Computed values

1. SrRuGa6 (P4/mmm): DFT-r2SCAN absolute value of eQV_zz/h at the ruthenium nucleus 12.7 MHz, position of the highest-frequency peak in the ruthenium NQR spectrum 3.80 MHz
2. TiMgF6 (R-3): r2SCAN shifted to the HSE06 gap n⊥c (λ = 589 nm) 1.51, refractive index at 589 nm for light polarized along c 1.52
3. Nb4Pt5Sn5 (I-4): DFT-r2SCAN average volume of niobium atoms by Bader partitioning 15.1 Å3, average volume of platinum atoms by Bader partitioning 26.1 Å3, average volume of tin atoms by Bader partitioning 22.2 Å3
4. PdCuSbSe3 (P212121): DFT-r2SCAN NN Cu–Se separation 2.38 Å, NN Pd–Se separation 2.44 Å, NN Sb–Se separation 2.65 Å
5. PtCaSr2Ba (P4/mmm): DFT-r2SCAN N(EF) 0.67 per eV per atom
6. ZrCaNa2O4 (P2/m): DFT-r2SCAN heat of formation -2.88 eV atom⁻¹
7. Mg2La (P63/mmc): DFT-r2SCAN rigidity modulus 17.3 GPa, Young's modulus 44.7 GPa, Poisson's ratio (μ) 0.30, density ρ 3.66 g/cm3, K 36.4 GPa, universal anisotropy index (5G_V/GR + KV/KR − 6) 0.15; vs observed: Mg2La (Fd-3m): density 3.677 g/cm³
8. AlIr2Mg (Fm-3m): DFT-r2SCAN Fermi-level density of states g(EF) in the presence of SOC 0.28 per eV per atom, cohesive energy with SOC 5.25 eV atom⁻¹